Simulation summary

Calculations on a rearranged form of fluorinated α-Al2O3(1-102), with terminal F and bridging F, after replacing 0.8 O per nm² by 2 F each (in-plane supercell area: 1.22 nm2) with rev-vdW-DF2//r2SCAN+rVV10 (remark: a rebuilt layer, which a real surface needn't reach) yield a vacuum-level shift ΔE$_{vac}$ from the unmodified surface, with the slab-interior potential as reference of 0.89 eV.

With HSE06//r2SCAN+rVV10, we obtain for initially bare β-Si3N4(10-10), after adsorbing 13.6 H per nm² (1.32 nm² cell) (remark: a rebuilt layer, which a real surface needn't reach) a vacuum-level shift ΔE$_{vac}$ from the unmodified surface, with the slab-interior potential as reference of -1.77 eV.

With r2SCAN+rVV10, we obtain for restructured clean m-ZrO$_{2}$(001) after substituting 2 F for each of 8.4 O atoms per nm² (in-plane supercell area: 1.07 nm2) (remark: a rebuilt layer, which a real surface needn't reach) a vacuum-level shift ΔE$_{vac}$ from the unmodified surface, with the slab-interior potential as reference of 1.37 eV.

With r2SCAN+rVV10, we obtain for diamond(100)-(2×1), with one H on each dimer atom, after adsorbing 1.0 O per nm² (in-plane supercell area: 1.01 nm2) (remark: a rebuilt layer, which a real surface needn't reach; this method missed its lab check on level shifts) a vacuum-level shift ΔE$_{vac}$ from the unmodified surface, with the slab-interior potential as reference of 0.25 eV.

With RPBE//r2SCAN+rVV10, we obtain for the clean rutile SnO$_{2}$(110) surface after O → 2 F exchange at 0.8 O sites per nm² (in-plane supercell area: 1.29 nm2) (remark: sensitive to the slab's thickness) a vacuum-level shift ΔE$_{vac}$ from the unmodified surface, with the slab-interior potential as reference of 0.30 eV.